- Al (111)/spinel-type ZnAl₂O₄ (001) stack: r²SCAN+rVV10 interface distance d_int 1.58 Å
- Au (001)/Al₂O₃ (112̄0) (corundum type) stack: r²SCAN+rVV10 interface distance d_int 2.10 Å
- In (101)/orthorhombic perovskite-type SrHfO₃ (001) stack: r²SCAN+rVV10 interface distance d_int 2.35 Å
- Sn (100)/zircon-type ZrSiO₄ (101) stack: r²SCAN+rVV10 interface distance d_int 2.46 Å